Computed values

Compound, Space group, Case, Theory, Remark, Substitutional energy [eV]
ordered CuGa0.5Al0.5Te2, I-4, "substitutional Ge on the Al site, site fraction 1/4", rev-vdW-DF2, doubtful: it includes the strain energy of another functional's geometry, 1.5
ordered W0.5Mo0.5STe, R3m, "substitutional Br on the S site (next to 3 Mo), site fraction 1/8", PET-OMat-S (machine-learned potential), doubtful: it includes the strain energy of another functional's geometry, 0.7
Nb2Pd9Bi, P4/mmm, "substitutional Sc on the Nb site, site fraction 1/4", WC, doubtful: it includes the strain energy of another functional's geometry, -2.4
In7As2Sb5, C2/m, "substitutional Si on the As site, site fraction 1/6", hybrid DFT (HSE06), doubtful, 1.3